Crystal & System & Theory & Remark & Result \\
\hline
gas-phase reaction PMe2(NH2) → PMe2 + NH2 & - & a collision-limit estimate on CCSD(T)//PBE0-D3(BJ) & not checked against measurements & upper limit of log10 k∞ (k∞ in s⁻¹) at 200 °C -18.6; upper limit of log10 k∞ (k∞ in s⁻¹) at 300 °C -12.2; upper limit of log10 k∞ (k∞ in s⁻¹) at 400 °C -7.7 \\
Cu(C2H4) adsorbed on Al-terminated θ-CuAl2(001) & - & RPBE//rev-vdW-DF2 & the same calculation in rev-vdW-DF2 missed its lab check; some starts fell apart, so it may be short-lived & ΔEf (vs. Cu(s), CH4(g), H2(g)) 2.09 eV \\
CHNH2 on the Ni/Si-terminated NiSi(010) surface (b < a < c setting) & - & RPBE//rev-vdW-DF2 & the same calculation in rev-vdW-DF2 missed its lab check & formation energy E_f with respect to gaseous CH4, NH3 and H2 1.23 eV \\
IrO(hfac)* → IrO* + hfac* on the Ir(211) surface & hfac: hexafluoroacetylacetonate & rev-vdW-DF2 & the saddle is mainly another motion than the bond's breaking & length of the breaking Ir-O bond in the transition state 2.60 Å; absolute value of the transition-state imaginary frequency, frozen slab 165 cm^-1; net atomic Bader charges summed over the adsorbate in the transition state -0.84 e; ZPE correction to Ea,fwd 0.00 eV \\